DFT results

r2SCAN on HSE06 geometries predicts that Si substituting for Al next to Ti substituting for Al in aluminium nitride (charge -1, spin 3/2, about C1 symmetry, nucleus: Al with 4 N at 1.85 to 1.91 Å, 5.24 Å from the atom with the most spin) (remark: the isotropic part lacks core polarization) has an a_iso(²⁷Al) of 18.9 MHz and a b(²⁷Al) = (A_∥ − A_iso)/2 of 0.84 MHz.
rev-vdW-DF2 gives WF6 on Si-terminated tetragonal WSi2(112) with 14.5 preadsorbed F atoms per nm² (surface cell area 1.24 nm²) (remark: the surface itself rearranges; the layer rearranges into a lower form than its reference; may include a further rebuilding of the surface) a net adsorbate charge (Bader partitioning of the electron density) of -0.01 e, a ΔΦ_ads of -0.22 eV and a highest harmonic wavenumber of the adsorbate of 730 cm-1.